1. InGaPSb [R3m]: PBE a-axis length 4.286 Å, unit-cell parameter c 21.43 Å, density 4.928 g/cm³, mean NN distance 2.594 Å, min. internuclear distance 2.558 Å
2. Mo2S6W, V_S^0 in a sheet, 36-atom cell, from the pure elements: rev-vdW-DF2 (remark: doubtful: it includes the strain energy of another functional's geometry) E_f 2.95 eV
3. HfTiCo2Sb2 [R3m], neutral Co-on-Hf antisite, 24-atom cell, from the pure elements: SevenNet-0 (machine-learned potential) E_f 2.57 eV
4. As7In8P [R3, #146]: PBE a-axis length 10.61 Å, unit-cell parameter c 13.03 Å
5. Pt2SSe2Te [P3m1], Br substituting for S, 1 in 4: PBE+D3(BJ) a-axis length 3.817 Å, unit-cell parameter c 9.798 Å, average distance from the dopant site to its 3 nearest neighbors 2.705 Å, ΔV/V (per-atom volumes) 2.676 %
6. MoO5P [P4/n, #85], V_Mo^0, 28-atom cell, from the pure elements: r2SCAN (remark: doubtful: it includes the strain energy of another functional's geometry) E_f 11.14 eV
7. Cs2I6Pd [I4/mmm, #139]: PET-MAD-S 1.6 (machine-learned potential) V/N 42.0 A^3/atom
8. HfTiO4 [I-4m2], (100) surface, 7.8 Å film: HSE06 CBM depth below vacuum 3.25 eV